Simulation summary

With r2SCAN, we obtain for HfFe4Si2 (Pnnm) a nearest-neighbour Fe–Si distance of 2.30 angstrom and a nearest-neighbour Hf–Si distance of 2.79 angstrom.
With r2SCAN, we obtain for the Mg-Pd-Ga-Al compound MgPd4Ga2Al (R-3m) a nearest-neighbour Pd–Al distance of 2.54 angstrom, a nearest-neighbour Pd–Ga distance of 2.61 angstrom and a nearest-neighbour Mg–Pd distance of 2.72 angstrom.
Calculations on CsBaSbF6 (P3) with r2SCAN yield a nearest-neighbour Sb–F distance of 2.04 angstrom, a nearest-neighbour Ba–F distance of 2.67 angstrom and a nearest-neighbour Cs–F distance of 2.87 angstrom.
With r²SCAN+rVV10, we obtain for Cs2Ca3Br8 (C2/m) a nearest-neighbour Ca–Br distance of 2.86 angstrom and a nearest-neighbour Cs–Br distance of 3.52 angstrom.
Calculations on RaPb(SO4)2 (Pmc21) with r2SCAN yield a nearest-neighbour S–O distance of 1.46 angstrom, a nearest-neighbour Pb–O distance of 2.57 angstrom and a nearest-neighbour Ra–O distance of 2.82 angstrom.
With r2SCAN, we obtain for the strontium copper hydride Sr2CuH6 (I4/mmm) a nearest-neighbour Cu–H distance of 1.57 angstrom and a nearest-neighbour Sr–H distance of 2.40 angstrom.
Calculations on the cesium thorium oxide Cs2ThO3 (C2/m) with r2SCAN yield a nearest-neighbour Th–O distance of 2.36 angstrom and a nearest-neighbour Cs–O distance of 2.85 angstrom.
With r2SCAN, we obtain for the La-Ni-Ir-Ga compound La2NiIr4Ga3 (P-4m2) a nearest-neighbour Ir–Ga distance of 2.49 angstrom, a nearest-neighbour Ni–Ir distance of 2.51 angstrom and a nearest-neighbour La–Ga distance of 3.25 angstrom.